r2SCAN+rVV10 gives a surface Co atom (bonded to 9 Co, and to 2 C and Ru of the adsorbate; 0.1 Å above the adsorbate-free surface's top heavy atom) beside intact adsorbed tricarbonyl(1,3-cyclohexadiene)ruthenium on clean Co(0001) (coverage = 1.19/nm2) a shortest bond length Co-Co of 2.41 Å, a longest bond length Co-Co of 2.59 Å, a bond length Co-C (to the adsorbate) of 2.06 Å and a bond length Co-Ru (to the adsorbate) of 2.57 Å.